Computed values

1. tetragonal SrPd2SiAs in I4mm: r2SCAN compression modulus 100 GPa
2. trigonal NaFeGaH6 in P312: r2SCAN shifted to the HSE06 gap RI at 589 nm (polarization ⊥ c) 2.15, index of refraction along c at a wavelength of 589 nm 1.83